Simulation summary

Within rev-vdW-DF2, the reaction SiH2Br2* → SiH2Br* + Br* on Mo(111) (remark: not checked against measurements) is found to have a ΔE_rxn (species adsorbed separately) of -2.92 eV.
the CH3CH2CHC* → CH3CHCHC* + H* step on the (001) face of Al/Cu-terminated η2-CuAl, indexed with b < c < a was studied in r²SCAN+rVV10//rev-vdW-DF2 (remark: not checked against measurements), where its ΔE_rxn (species adsorbed separately) equals 0.26 eV.